First-principles data

| compound | symmetry | theory | result |
|---|---|---|---|
| TaRh3 | R-3m | r²SCAN | wavelength of the reflectance dip 650 nm; reflectance R(λ$_{dip}$) 52 % |
| CoMn5Se12 | C2/m | r2SCAN+rVV10 | J$_s$ 0.45 T; spin polarisation P(E$_F$) 54 % |
| La$_2$YCoIn | P4/mmm | r²SCAN | absolute value of eQV_zz/h at the indium nucleus 18.3 MHz; highest In NQR frequency 3.05 MHz |
| BaAg$_3$Ga$_2$ | P6/mmm | r²SCAN | unscreened Drude plasma frequency ħω_p 5.25 eV; minimum unscreened plasma energy over polarizations 4.24 eV; lowest-energy plasmon 9.47 eV; −ε$_1$/ε$_2$ at 633 nm 0.89; solar absorptivity of the opaque material 29 %; daylight transmittance of a 10 nm film 30 % |
| pyrochlore Tm$_2$Ti$_2$O$_7$ | - | r²SCAN | mean Bader charge on thulium atoms 2.24 e; mean Bader charge on titanium atoms 2.39 e; mean Bader charge on oxygen atoms -1.32 e |
| CsKSn$_2$Bi$_2$ | P3m1 | r2SCAN+rVV10 | calculated min. direct gap (incl. SOC) 0.20 eV |
| YPdSb$_2$ | P4/nmm | r²SCAN | worst-axis ρ$_{0λ}$ 34.5 ×10⁻¹⁶ Ω m² |
| Sc$_3$CoPt$_2$ | Cmmm | r²SCAN | formation energy -1.0 eV atom⁻¹ |
| NiScIO$_6$ | P$\bar{3}$1c | r²SCAN | formation energy relative to the convex hull 96 meV/atom; E$_{coh}$ 4.41 eV atom⁻¹; density 5.34 g/cc; formation energy with SOC -1.402 eV atom⁻¹ |
| In(NH3)3Cl3 | P-1 | r2SCAN+rVV10 | energy offset between the first and second valence bands 0.00 eV |
| ErCuPb | P6$_3$mc | r²SCAN | compression modulus 80 GPa |
| NaLuPd$_6$O$_8$ | Pm$\bar{3}$ | r²SCAN | Lu 5d PDOS at E$_F$ (states/eV/Lu atom) 0.004; Lu 4f PDOS at E$_F$ (states/eV/Lu atom) 0.001; Pd 4d PDOS at E$_F$ (states/eV/Pd atom) 0.29; O 2p PDOS at E$_F$ (states/eV/O atom) 0.054 |